First-principles data

a freestanding HfO<sub>2</sub> membrane with (100) faces and 6 cation layers, derived from the monoclinic P21/c polymorph (after adsorption of 1 HCl per 27 Å² on each of the two surfaces) was studied in r2SCAN+rVV10 (remark: not checked against measurements), where its effective coordination number (ECoN) of cation layer 1, counted from the surface (average of the two surfaces) equals 5.9, its effective coordination number (ECoN) of cation layer 2, counted from the surface (average of the two surfaces) equals 6.7 and its effective coordination number (ECoN) of cation layer 3, counted from the surface (average of the two surfaces) equals 6.8.
an unsupported c-ZrO<sub>2</sub>(111) film (P-43m, 3 cation layers) (symmetry-restricted, without adsorbates) was studied in r2SCAN+rVV10 (remark: not checked against measurements; keeps its phase only while its symmetry is held), where its eff. coordination no., cation layer 1 from the higher-vacuum-level side equals 6.5, its eff. coordination no., cation layer 2 from the higher-vacuum-level side equals 7.5 and its eff. coordination no., cation layer 3 from the higher-vacuum-level side equals 6.4.